When Na5BiO5 (C2/m) is calculated with DFT (r2SCAN), the density is 4.446 g/cm³, the nearest-neighbor distance averaged over all atoms is 2.206 Å, the cell parameter a is 10.82 Å, the b lattice parameter is 4.527 Å, the cell length c is 6.498 Å and the β (conventional cell) is 108.6 °.

When NbWMoSe6 (P3m1) (at the lattice parameters of NbWMoS6) is calculated with HSEsol+SOC, the average DOS within approximately ±0.2 eV of the Fermi level is 0.232 states/eV per atom.

When NiPtAg12 (P-1) is calculated with PET-OMat-S (machine-learned potential), the formation energy from the elements is 0.04 eV per atom.

We ran HISS on Ta2TiMoSi4 (Pmm2) (-1% strain applied along the [010] axis) and found that its average DOS within approximately ±0.2 eV of the Fermi level is 0.318 states/eV per atom, its strain energy is 1.057 meV/atom and its longitudinal stress in uniaxial tension (+) or compression (−) is -1.738 GPa.

We ran PET-OMAD-S (machine-learned potential) on In2B4AsPSb4 (Cm) and found that its lowest optical phonon frequency at Γ (imaginary shown as negative) is 22.51 cm^-1.

When ZrSn2S6 (P-31c) is calculated with HSE06+D3(BJ), the theoretical direct band gap is 1.712 eV.

When C12H14N2O2S4 (P21/c) is calculated with DFT-LDA (remark: doubtful: it includes the strain energy of another functional's geometry), the formation energy from the elements is -0.24 eV per atom.

When CaInAlSe4 (I-4) (biaxially strained by -1% in the (100) plane) is calculated with SevenNet-l3i5+D3(BJ) (machine-learned potential), the V/N is 27.5 A^3/atom.

We ran hybrid DFT (HSE06) on GeS2 (I-42d) (+2% biaxial strain in the (100) plane, other dimensions held) (remark: doubtful) and found that its harmonic average of the effective mass of holes over crystal directions is 0.706 m_e.

When C14H18Ag2Cl4N2 (C2/m) (biaxially strained by -1.5% in the (001) plane) is calculated with HISS (remark: doubtful), the average electron effective mass is 1.62 m_e.

When CsTaCl3 (P63/mmc) is calculated with DFT (PBEsol), the density is 5.290 g/cm³, the nearest-neighbor distance averaged over all atoms is 2.724 Å, the cell parameter a is 7.665 Å, the cell length c is 5.185 Å and the mean distance between the tantalum site and the 6 closest atoms is 2.551 Å.

We ran MACE-MPA-0 (machine-learned potential) on CaYPd5AsP (P4mm) (remark: without LO-TO splitting) and found that its ω_max(Γ) is 288 cm^-1.

When Lu2SeO5 (Aem2) is calculated with r²SCAN+D3(BJ), the V/N is 13.6 A^3/atom.

We ran MACE-MPA-0 (machine-learned potential) on BaTeP2O8 (C2/m) and found that its lowest optical phonon frequency at Γ (imaginary shown as negative) is -104.3 cm^-1.

We ran DFT (r2SCAN) on Cd3SnS2Se2 (Pmm2) and found that its formation energy from the elements is -0.60 eV per atom.

When VWZr2C4 (R-3m) is calculated with DFT (r2SCAN), the cell parameter a is 3.164 Å, the cell length c is 31.08 Å, the density is 8.603 g/cm³ and the nearest-neighbor distance averaged over all atoms is 2.204 Å.